First-principles data

With HSE06 hybrid DFT, we obtain for orthorhombic Al2 Cr3 Fe2 Re1 (Fmmm) a polycrystalline transverse sound velocity of 4.184 km/s and a Debye characteristic temperature from elastic data of 606.7 K. Calculations on Ta4CrRu3N4 (I4mm) with PET-OMat-S (machine-learned potential) yield a polycrystalline transverse sound velocity of 3.137 km/s and a Debye characteristic temperature from elastic data of 455.7 K. With HSE06 hybrid DFT, we obtain for orthorhombic ordered Al₂Hf₀.₅Ti₀.₅O₅ (Amm2) a polycrystalline transverse sound velocity of 4.354 km/s and a Debye characteristic temperature from elastic data of 659.1 K. With DFT-LDA, we obtain for monoclinic ordered Cs₂PtSTe₀.₅Se₀.₅ (Cm) a polycrystalline transverse sound velocity of 1.354 km/s and a Debye characteristic temperature from elastic data of 146.3 K. With DFT (PBEsol), we obtain for Sc2SnSe3S (Cm) a polycrystalline transverse sound velocity of 2.328 km/s and a Debye characteristic temperature from elastic data of 264.0 K. Calculations on monoclinic Sc₂Se₃ (scandium sesquiselenide) (P2₁/m) with DFT-LDA yield a polycrystalline transverse sound velocity of 2.409 km/s and a Debye characteristic temperature from elastic data of 281.1 K. With EAM (force field), we obtain for orthorhombic ordered Zr₀.₅Ti₀.₅TaMo₃ (Amm2) a polycrystalline transverse sound velocity of 2.850 km/s and a Debye characteristic temperature from elastic data of 372.0 K. With DFT (PBEsol), we obtain for orthorhombic Al2 N1 P1 (Pmm2) a polycrystalline transverse sound velocity of 4.389 km/s and a Debye characteristic temperature from elastic data of 596.9 K. With DFT (PBEsol), we obtain for monoclinic Mg4 O8 Sn1 Zr1 (P2/m) a polycrystalline transverse sound velocity of 4.191 km/s and a Debye characteristic temperature from elastic data of 618.2 K. Calculations on monoclinic Ga1 O5 Sr1 Ta1 (C2/c) with DFT (PBEsol) yield a polycrystalline transverse sound velocity of 2.786 km/s and a Debye characteristic temperature from elastic data of 388.7 K. Calculations on rhombohedral Ge2 In3 Sb3 Sn1 (R3) with SevenNet-l3i5 (machine-learned potential) yield a polycrystalline transverse sound velocity of 1.345 km/s and a Debye characteristic temperature from elastic data of 147.3 K. Calculations on Li4Al4Si3Ge (P-43m) with PET-OMAD-S (machine-learned potential) yield a polycrystalline transverse sound velocity of 4.573 km/s and a Debye characteristic temperature from elastic data of 581.7 K. Calculations on monoclinic Ag3 Al4 Zn5 (Cm) with r2SCAN meta-GGA yield a polycrystalline transverse sound velocity of 2.497 km/s and a Debye characteristic temperature from elastic data of 331.4 K. With r2SCAN meta-GGA, we obtain for triclinic ordered TlInBr₀.₅Cl₂.₅ (P1) a polycrystalline transverse sound velocity of 0.843 km/s and a Debye characteristic temperature from elastic data of 88.94 K. With PET-OMAD-S+D3(BJ) (machine-learned potential), we obtain for monoclinic Cu2 S2 Se1 Zr1 (Cm) a polycrystalline transverse sound velocity of 2.209 km/s and a Debye characteristic temperature from elastic data of 282.1 K. With MACE-MPA-0 (machine-learned potential), we obtain for Pb2Sn2Se2TeS (Cm) a polycrystalline transverse sound velocity of 1.393 km/s and a Debye characteristic temperature from elastic data of 149.4 K. Calculations on W8AlB3 (P422) with DFT (PBEsol) yield a polycrystalline transverse sound velocity of 2.982 km/s and a Debye characteristic temperature from elastic data of 423.3 K. Calculations on monoclinic Cd4 S3 Se1 Te2 Zn2 (C2) with PET-OMAD-S+D3(BJ) (machine-learned potential) yield a polycrystalline transverse sound velocity of 1.126 km/s and a Debye characteristic temperature from elastic data of 130.1 K. Calculations on Sr2Zn4AlInSi2 (C2) with MACE-MPA-0 (machine-learned potential) yield a polycrystalline transverse sound velocity of 2.604 km/s and a Debye characteristic temperature from elastic data of 312.1 K. Calculations on cubic Al1 Ru4 Sn3 (Im3̄m) with PET-OMAD-S (machine-learned potential) yield a polycrystalline transverse sound velocity of 2.921 km/s and a Debye characteristic temperature from elastic data of 389.6 K. With SevenNet-l3i5 (machine-learned potential), we obtain for Y2Cu2Sn2Se5S (P1) a polycrystalline transverse sound velocity of 1.722 km/s and a Debye characteristic temperature from elastic data of 197.3 K. With HSE06 hybrid DFT, we obtain for orthorhombic Cu1 Ir3 (Cmmm) a polycrystalline transverse sound velocity of 2.702 km/s and a Debye characteristic temperature from elastic data of 376.4 K. With DFT (PBEsol), we obtain for monoclinic Ba1 Cd1 Sr2 Te4 (P2/m) a polycrystalline transverse sound velocity of 1.700 km/s and a Debye characteristic temperature from elastic data of 172.1 K. With DFT (PBEsol), we obtain for monoclinic ordered Sn₀.₁Ge₀.₉ (Cm) a polycrystalline transverse sound velocity of 2.830 km/s and a Debye characteristic temperature from elastic data of 323.6 K. Calculations on cubic Al1 Ir4 Sc3 (Im3̄m) with PET-OMAD-S (machine-learned potential) yield a polycrystalline transverse sound velocity of 2.592 km/s and a Debye characteristic temperature from elastic data of 346.2 K. With DFT (PBEsol), we obtain for orthorhombic Lu1 Mo1 N3 (Ama2) a polycrystalline transverse sound velocity of 2.940 km/s and a Debye characteristic temperature from elastic data of 407.7 K. Calculations on cubic ordered AgI₀.₂₅Cl₀.₇₅ (Pm3̄m) with DFT (PBEsol) yield a polycrystalline transverse sound velocity of 1.283 km/s and a Debye characteristic temperature from elastic data of 154.4 K. With DFT (PBEsol), we obtain for monoclinic Ba3 Cd1 Sb4 Zn1 (Cm) a polycrystalline transverse sound velocity of 1.842 km/s and a Debye characteristic temperature from elastic data of 190.2 K. With DFT (PBEsol), we obtain for monoclinic ordered Cs₀.₅Na₀.₅InBr₂ (P2/m) a polycrystalline transverse sound velocity of 1.237 km/s and a Debye characteristic temperature from elastic data of 125.3 K. Calculations on WMoRu2 (Pmmm) with DFT (PBEsol) yield a polycrystalline transverse sound velocity of 3.132 km/s and a Debye characteristic temperature from elastic data of 428.2 K. With MACE-MPA-0 (machine-learned potential), we obtain for Sc2Co2MnFeGe4 (C222) (remark: not the ground state) a polycrystalline transverse sound velocity of 2.739 km/s and a Debye characteristic temperature from elastic data of 369.1 K. Calculations on orthorhombic B4 Ni3 Rh3 Sc2 (Cmmm) with HSE06 hybrid DFT yield a polycrystalline transverse sound velocity of 4.121 km/s and a Debye characteristic temperature from elastic data of 605.7 K.